DFT results

We ran GGA-PBE on SnHfSiO6 (P2221) (P2221 order with 0% unlike pairs) and found that its energy relative to the P2 order is 7.714 meV/atom.